First-principles data

We ran r2SCAN+rVV10 on Br substituting for Te (Br_Te) in Bi3SbTe6 in R-3m (an ordered alloy, on the 3a site with 6 Bi neighbours at a mean 3.26 Å) and found that its QTAIM charge of the Br atom with the defect in the +1 charge state is -0.64 e.

When V interstitial at the perfect 60° dislocation in Si in Fd-3m (Burgers vector 1/2⟨110⟩, line along ⟨110⟩, glide plane (111), core structure: glide set, with a 5/7 ring and its core atoms paired along the line, one defect per 15.4 Å of line) is calculated with r2SCAN (remark: not checked against measurements), the charge transition level ε(+2/+1) in the bulk, relative to the VBM is 0.21 eV and the charge transition level ε(+1/0) in the bulk, relative to the VBM is 0.57 eV.